Crystal & Space group & Case & Functional & Remark & Result & experiment \\
\hline
L12 Fe3Ni & Pm-3m & neutral B interstitial, 32-atom cell & DFT (PBEsol) & - & density of states within about 0.4 eV of the Fermi level 1.363 states/eV per atom; spin polarisation near the Fermi level 12.32 %; largest spin moment on one atom 1.823 μB & - \\
zincite (ZnO) & - & (101̄0) surface plane, 5.7 Å thick film & optB88-vdW & - & surface energy 1.25 J/m2 & - \\
WRe₃O₁₂ & Pmm2 & nitrogen on the oxygen site (site 1 of 12), doped with 8.33% nitrogen & rev-vdW-DF2 & doubtful: the average over energy may be far from the value at the Fermi level itself, and can even change the other way & density of states within about 0.4 eV of the Fermi level 0.290 states/eV per atom & - \\
(001)-oriented rutile HfO₂ surface & P4₂/mnm & 8.0 Å thick film & HSE06@PBE & - & electron affinity 1.66 eV & HfO2 (phase not stated): electron affinity = 2.7 eV \\
Zr₃Al & - & (0001) film, ≈10 Å thick, Zr → Nb substitution at the outermost Zr sites & DFT (PBEsol) & - & mean distance to the nearest neighbour 2.803 Å; height between the outermost atoms 7.560 Å; distance from a replaced site to the nearest atom of the rest of the film 2.804 Å & - \\
Bi₄S₃Se₃ & Pm & sheet, 2 layers thick & rVV10 & - & mean distance to the nearest neighbour 2.767 Å; height between the outermost atoms 22.96 Å; mean spacing of the layers 11.81 Å & - \\
(110)-oriented zincblende InSb surface & - & 9.3 Å thick film & r2SCAN meta-GGA & - & ionization energy 4.79 eV & ionisation energy = 4.77 eV (single crystal, (110) face, photoelectric threshold) \\
BN & P3m1 & beryllium on the boron site (site 1 of 2), biaxial ε_∥ = +1% on (0001), 5.56% Be & rev-vdW-DF2 & doubtful & net spin moment of the cell 0.366 μB; largest spin moment on one atom 0.028 μB & - \\